Crystal & Method & Remark & log₁₀ of the forward rate constant k_f (s⁻¹) at 200 °C & log₁₀ of the forward rate constant k_f (s⁻¹) at 300 °C & log₁₀ of the forward rate constant k_f (s⁻¹) at 400 °C & log10 of the site-normalized backward rate constant in s⁻¹ at unit coverages, 300 °C \\
\hline
the reaction CH2CHCCH2* → CH2CCHCH* + H* on Ru(10-15) & harmonic transition-state theory on rev-vdW-DF2 & this method missed its lab check on barriers & 10.9 & 11.3 & 11.6 & 7.2 \\
reaction cyclo[CCHCHCHCH]* → cyclo[CCCHCHCH]* + H* on Si-terminated NbSi2(10-12) & harmonic transition-state theory on r2SCAN+rVV10//rev-vdW-DF2 & the same calculation in rev-vdW-DF2 missed its lab check on barriers; the surface itself rearranges & 2.6 & 4.5 & 5.8 & -0.7 \\